{"compound": "In₃GaSe₅S", "space_group": "No. 1", "method": "DFT (PBE)", "alloy formation enthalpy from the R3 parent compounds In₃GaS₆ and In₃GaSe₆ [meV per atom]": 3.196}